rhombohedral Sc₂AsTe (No. 166) by MS-B86bl -> calculated band gap 0.00 eV
Ca8Rh (Fm-3m), (111) surface, 6.4 Å film by r²SCAN+SOC -> calculated band gap 0.00 eV